Computed values

KNO$_{2}$ [C2] | SevenNet-0+D3(BJ) (machine-learned potential) (remark: without LO-TO splitting) | highest zone-center phonon frequency 1284 cm-1